At the ωB97M-V//ωB97X-D3(BJ) level, the gas-phase reaction HCl + Si(OH)(OSiH3)3 → H2O + SiCl(OSiH3)3 (second reactant: a molecular model of a lone silanol; surface modeled: silica) (remark: not checked against measurements) shows a free enthalpy of reaction Δ_rG at 100 °C and 1 bar of 14.6 kJ mol⁻¹, a free enthalpy of reaction Δ_rG at 200 °C and 1 bar of 15.2 kJ mol⁻¹, a free enthalpy of reaction Δ_rG at 300 °C and 1 bar of 16.0 kJ mol⁻¹ and a free enthalpy of reaction Δ_rG at 400 °C and 1 bar of 16.9 kJ mol⁻¹.

At the ωB97M-V//ωB97X-D3(BJ) level, the gas-phase reaction Mo(cyclo[CH2CHCHCHCHCHCH])(CO)2 + SiH3NHSiH3 → MoH(cyclo[CH2CHCHCHCHCHCH])(N(SiH3)2)(CO)2 (second reactant: a molecular model of an imide bridge; surface modeled: silicon nitride) (remark: not checked against measurements; the path may end in a higher isomer of the product) shows a free enthalpy of reaction Δ_rG at 100 °C and 1 bar of 15.3 kJ mol⁻¹.

According to ωB97M-V//ωB97X-D3(BJ), the gas-phase reaction HfCpCl3 + SiH3OH → Hf(OSiH3)CpCl2 + HCl (second reactant: a molecular model of a lone silanol, in its smallest model; surface modeled: silica) (remark: not checked against measurements) has a free enthalpy of reaction Δ_rG at 100 °C and 1 bar of 8.0 kJ mol⁻¹, a free enthalpy of reaction Δ_rG at 200 °C and 1 bar of 11.6 kJ mol⁻¹, a free enthalpy of reaction Δ_rG at 300 °C and 1 bar of 15.3 kJ mol⁻¹ and a free enthalpy of reaction Δ_rG at 400 °C and 1 bar of 19.0 kJ mol⁻¹.

At the ωB97M-V//ωB97X-D3(BJ) level, the gas-phase reaction Hf(CH3O)3Cp + Si(OH)2(OSiH3)2 → Hf(OSi(OH)(OSiH3)2)(CH3O)3 + CpH (second reactant: a molecular model of a geminal silanol; surface modeled: silica) (remark: not checked against measurements) shows a free enthalpy of reaction Δ_rG at 100 °C and 1 bar of -16.7 kJ mol⁻¹, a free enthalpy of reaction Δ_rG at 200 °C and 1 bar of -15.2 kJ mol⁻¹, a free enthalpy of reaction Δ_rG at 300 °C and 1 bar of -13.5 kJ mol⁻¹ and a free enthalpy of reaction Δ_rG at 400 °C and 1 bar of -11.7 kJ mol⁻¹.